First-principles data

magnesium oxide [P3m1]; DFT-r2SCAN; density: 2.824 g/cm³; mean distance to the nearest neighbour: 1.973 Å; lattice constant a: 3.256 Å; lattice constant c: 15.48 Å; mean distance from the Mg site to its 4 nearest neighbours: 1.975 Å [measured: MgO (periclase, Fm-3m): density 3.56 g/cm³ (listed as specific gravity)]
Ga2AlAsSe2S [Cm]; DFT-HSE06; density: 4.212 g/cm³; mean distance to the nearest neighbour: 2.333 Å; lattice constant a: 12.97 Å; lattice constant b: 3.885 Å; lattice constant c: 6.820 Å; β of the conventional cell: 98.26 °
TlBiO4 [Cmmm]; DFT-r2SCAN (remark: doubtful: the cells may differ in a second way, such as a distortion that only some of them made, so their differences needn't come from the stated change); density: 9.242 g/cm³; mean distance to the nearest neighbour: 2.122 Å; lattice constant a: 6.961 Å; lattice constant b: 7.266 Å; lattice constant c: 3.392 Å; mean distance from Tl to its 6 nearest neighbours: 2.237 Å
AgBi$_3$Se$_6$ (silver bismuth selenide) [P$\bar{1}$]; DFT-r2SCAN; density: 7.147 g/cm³; mean distance to the nearest neighbour: 2.712 Å; lattice constant a: 4.374 Å; lattice constant b: 7.322 Å; lattice constant c: 9.141 Å; mean distance from the Se site to its first shell of neighbours: 2.735 Å
intermetallic Ta$_2$Ni$_2$Sn [Cmmm]; DFT-r2SCAN; density: 12.88 g/cm³; mean distance to the nearest neighbour: 2.515 Å; lattice constant a: 4.132 Å; lattice constant b: 12.69 Å; lattice constant c: 2.941 Å; mean distance from the Ta site to its 6 nearest neighbours: 2.644 Å
In3B2P2As3 [R3m]; DFT-r2SCAN; density: 5.056 g/cm³; mean distance to the nearest neighbour: 2.273 Å; lattice constant a: 3.891 Å; lattice constant c: 49.04 Å; mean distance from the B site to its 4 nearest neighbours: 2.244 Å
Mg$_3$Sr$_3$As$_4$P$_2$ [P$\bar{6}$2m]; DFT-r2SCAN (remark: doubtful: the cells may differ in a second way, such as a distortion that only some of them made, so their differences needn't come from the stated change); density: 3.861 g/cm³; mean distance to the nearest neighbour: 2.680 Å; lattice constant a: 7.571 Å; lattice constant c: 6.042 Å; mean distance from the Mg site to its 6 nearest neighbours: 2.806 Å
Ca2VO4 [I4/mmm]; DFT-r2SCAN; density: 3.913 g/cm³; mean distance to the nearest neighbour: 2.004 Å; lattice constant a: 3.712 Å; lattice constant c: 12.02 Å; mean distance from the Ca site to its 9 nearest neighbours: 2.562 Å